Ni₃AgSb₂Bi (space group #8), -1.5% [001] uniaxial strain
functional: r2SCAN
largest Ag–ligand distance in the first coordination shell: 3.322 Å
strain averaged over the two transverse directions: 0.576 %

AgLaSrSe₃ (space group #12), (010) biaxial strain, ε = +1.5%
functional: HSE06
largest Ag–ligand distance in the first coordination shell: 2.792 Å
out-of-plane strain ε⊥ for the (010) orientation: -0.915 %

Cu₃Ag₇ (space group #12), at 4 GPa
functional: r2SCAN
largest Ag–ligand distance in the first coordination shell: 2.977 Å
volumetric change: -3.159 %

Ag2CO3 (space group P21/m), +2% uniaxial strain along [001]
functional: HSE06
largest Ag–ligand distance in the first coordination shell: 2.468 Å